Computed values

## LaTiIr2Ga in I-4m2, (100) surface, 6.1 Å film
optB88-vdW results
work function Φ: 3.44 eV

## Y2Nb2C3 in P-1
HSE06 results
density of states within about 0.4 eV of the Fermi energy: 0.332 states/eV per atom

## Ta3B2 in P4/mbm, Sb substituting for Ta (12-fold site), 1 in 18
PET-OMat-S (machine-learned potential) results
substitutional energy: 3.08 eV

## In4Pd5Pt4 in #2, Pb incorporated on the In sublattice (site 2 of 2), 1 of 8 replaced
HSE06 results
density of states within about 0.4 eV of the Fermi energy: 0.341 states/eV per atom

## Ga2AuSc3(110) surface in #123, d_slab = 4.8 Å
r²SCAN results
avg. NN distance rNN: 2.798 Å
distance between the top and bottom atomic planes of the slab: 2.640 Å
minimum nearest-neighbour distance: 2.749 Å

## Ag2SrTe2(001) surface in #15, d_slab = 10.1 Å
HSE06 results
theoretical band-gap energy: 2.32 eV

## GaRhV6 in #200, Au incorporated on the Rh sublattice, 1 of 4 replaced
WC results
density of states within about 0.4 eV of the Fermi energy: 1.194 states/eV per atom

## ordered Sn0.25Ge0.75Se0.125Te0.875 in #1, neutral Sn self-interstitial, supercell size: 32 atoms, reference: pure elements
r²SCAN results
remark: doubtful: it includes the strain energy of another functional's geometry
formation enthalpy: 2.85 eV